[LAK on r2SCAN geometries] amorphous In-Ga mixed oxide with a molar In-to-Ga ratio of 2:1, In atom (bonded to 5 O; 2.77 Å from the defect) at interstitial H (charge +1; as a hydroxyl; nearest metals Ga at 2.6 Å, In at 2.7 Å, In at 2.8 Å, In at 2.8 Å and Ga at 3.1 Å) (remark: such values missed their lab check, which had only other elements; a learned potential made the glass): quadrupole coupling C_Q of ¹¹⁵In = 107 MHz
[r2SCAN on HSE06 geometries] wurtzite AlN, defect pair of a nitrogen monovacancy and a lithium atom occupying an aluminum lattice site, charge 0, spin 1/2, about Cs symmetry, nucleus: Al with 3 N at 1.82 to 1.84 Å, 3.45 Å from the atom with the most spin (remark: the isotropic part lacks core polarization): isotropic ²⁷Al hyperfine coupling a = 16.4 MHz, axial ²⁷Al hyperfine coupling b (A∥ = a + 2b) = 7.83 MHz
[rev-vdW-DF2] Co(CO)4 on Co/Si-terminated CoSi(100) with 4.3 preadsorbed I atoms/nm², surface cell area 1.17 nm² (remark: this method missed its lab check on clean surfaces; it may split as it lands): adsorption energy (negative if bound) = -2.44 eV
[BEEF-vdW on rev-vdW-DF2 geometries] H-capped Ge(111) (every first-layer Ge bearing a single H), ordered monolayer of the alkene C12H7F17 (Ge-H* + R-CH=CH2 → Ge-CH2CH2R*, R = 1H,1H,2H,2H-perfluorodecyl), molecules packed at 2.89 per nm², 2 to a cell (remark: this kind of calculation missed its lab check; such changes were mostly too negative): change in work function on coating (the step in the vacuum level, with no band bending) = 0.58 eV